| crystal | space group | case | functional | remark | electronic DOS in a window of about ±0.4 eV centered on the Fermi energy [states/eV per atom] |
|---|---|---|---|---|---|
| W2MoVSe8 | Pmm2 | neutral W vacancy (site 2 of 2), 24-atom cell | DFT-r2SCAN | doubtful: a missing or small moment may come from starting with too little spin, or none | 0.607 |